Compound & Space group & Functional & Result \\
\hline
Ca2Fe3O8 & P-1, triclinic & r2SCAN & Neel temperature 203 K; mean field temperature 512 K; Curie Weiss temperature -551 K; magnon bandwidth 72 meV; fastest magnon speed 24 km/s; slowest magnon speed 3.3 km/s \\
ordered Mg0.5Zn0.5S & Cm, monoclinic & r2SCAN & rms displacement along one axis at 298 K (Mg) 0.109 Å; rms displacement along one axis at 298 K (Zn) 0.109 Å; rms displacement along one axis at 298 K (S) 0.099 Å \\